Sb2S2Te (R3m)
functional: rVV10
effective mass of electrons: 0.48 m_0

Cs2CdAsH (010) (P21/m), 4.5 Å film
functional: DFT (PBEsol)
CBM depth below vacuum: 1.51 eV

intermetallic Sc4Cu5Ag (Amm2)
functional: r2SCAN meta-GGA
electronic density of states near the Fermi level (within about 0.4 eV): 0.588 states/eV per atom
formation energy referenced to the I4/mmm phases of Sc2Ag3 and Sc2Cu3: 19.28 meV/atom

alpha-Li2IrO3 (010), 12.6 Å film
functional: r2SCAN meta-GGA
VBM depth below vacuum: 5.50 eV

Mo2SSe2Te (P3m1), Bi substituting for Te, 1 in 4
functional: DD-RSH-CAM
remark: doubtful: the step to a band edge, which was taken from another method's bands, may not hold here
calculated energy gap between occupied and unoccupied states: 0.000 eV

V3B2 (P4/mbm), (101) surface, 9.2 Å film
functional: BEEF-vdW
work function φ: 4.10 eV

Ga8PAs7 (Pmm2), neutral vacant Ga site (site 5 of 5), 32-atom cell
functional: r2SCAN meta-GGA
average outward relaxation of the first-neighbor shell around the defect: -0.237 Å
largest displacement of a host atom: 0.397 Å

Ag3PSe4 (Pmn21), Ni on the Ag site (site 2 of 2), 1 in 12
functional: RS-DDH
calculated widest DOS gap near the Fermi level EF: 1.228 eV
calculated energy gap between occupied and unoccupied states: 1.228 eV
total spin magnetic moment of the cell: 1 μB
maximum local spin moment: 0.896 μB

LiInSi2O6 (001) (C2/c), 7.6 Å film
functional: r2SCAN meta-GGA
γ_surf: 1.58 J m-2

Sc6Sn2O (P-3m1), (0001) surface, 20.4 Å film
functional: DFT-LDA
electronic density of states near the Fermi level (within about 0.2 eV): 1.291 states/eV per atom

In5NAs2Sb2 (Cm)
functional: HSE06 hybrid DFT
electronic density of states near the Fermi level (within about 0.4 eV): 0.080 states/eV per atom

lanthanum iron palladium oxide (La2FePdO6) (R-3), (11-20) surface plane, 11.3 Å film
functional: HSE06 hybrid DFT
remark: not the ground state
VBM depth below vacuum: 5.24 eV

magnesium cadmium zinc oxide (MgCdZn4O6) (P3), Li on the Zn site (site 1 of 2), 1 in 12
functional: r2SCAN meta-GGA
unit-cell edge length a: 5.709 Å
lattice parameter c: 5.252 Å
average bond length at the dopant site (4 nearest neighbors): 2.020 Å
lattice volume change on a per-atom basis: -0.670 %

Ag2ZnSnS3Te (P1), I on the Te site, 1 in 5
functional: MACE-MPA-0 (machine-learned potential)
substitution energy E_sub: -0.28 eV

calcium nickel aluminum silicide (Ca2Ni4AlSi3) (C222)
functional: OFR2
electronic density of states near the Fermi level (within about 0.4 eV): 0.623 states/eV per atom

intermetallic Hf3Zn2In (101) (P4/mmm), 11.7 Å film
functional: DFT (PBEsol)
γ_surf: 1.92 J m-2